Simulation summary

According to MS-B86bl, BaCaF4 (space group Cmcm) (remark: doubtful) has a direction-averaged hole mass mh (harmonic mean) of 4.607 mₑ.